Task: estimate the B3LYP-D4/C-PCM with 12 explicit outer waters result for [Ga(C2H7NO)(C2H8NO)(OH)(H2O)2]³⁺ in aqueous solution (octahedral, singlet, ligand bound by 2 alcohol OH and 1 amine N, protonated at amine N and coordinated alcohol O ×2; ligand, in any protonation state: ethanolamine).
Answer: mean bond length from Ga to the ligand's alcohol OH 2.069 Å, average Ga–N(amine) bond length 2.054 Å, mean Ga–O(hydroxo) distance 1.903 Å, mean Ga–O(aqua) distance 2.009 Å, number of hydrogen bonds donated to outer-sphere water molecules 9 and number of solute–outer water hydrogen bonds with the solute as acceptor 1